First-principles data

compound	case	functional	remark	result
w-AlN	nitrogen antisite on the aluminum site, net spin 0 μB at charge 0 and 1 μB at charge -1, in a metastable form at charge -1	r2SCAN	a lower electronic state was found; such values missed their lab check	full width at half maximum of the emission band at 0 K for hole capture at charge -1 0.42 eV
4H-SiC	tantalum at an interstitial site, net spin 0 μB at charge +1 and 1 μB at charge 0	HSE06	a lower electronic state was found; such values missed their lab check	emission FWHM at 0 K for electron capture in charge state +1 0.26 eV; full width at half maximum of the emission band at 0 K for hole capture at charge 0 0.30 eV